Simulation summary

a free-standing (001) film of 6 cation layers cut from polar orthorhombic (Pca21) Hf0.5Zr0.5O2, polar axis c, Hf and Zr in alternate planes, at +1.5% biaxial strain, with 1 × (OH⁻ added on the positive face and H⁺ added on the negative face) per 27 Å² cell; one-shot HSE06 on r2SCAN+rVV10 orbitals and geometries (remark: not checked against measurements; sensitive to the arrangement of H; the k-mesh can miss a band edge); χ (bulk CBM, P⁺ surface) 1.84 eV; electron affinity (EA) based on the bulk conduction band edge, on the face with negative polarisation charge 1.49 eV
clean TiN (100) facet, H2O adsorbed on a full inhibitor layer of 3-hexyne (bound by hexyne → C6H9* + ½ H2; 2.8 per nm²), surface cell area 1.78 nm²; transition-state theory on optB88-vdW//r2SCAN+rVV10 (remark: r2SCAN+rVV10 missed its lab check on layers' densities and losses); Arrhenius desorption activation energy of the intact molecule at 250 °C 0.94 eV; log10(k_des/s⁻¹) for molecular desorption at 150 °C 5.4; log10(k_des/s⁻¹) for molecular desorption at 250 °C 7.6; log10(k_des/s⁻¹) for molecular desorption at 350 °C 9.0; log10(k_des/s⁻¹) for molecular desorption at 450 °C 10.0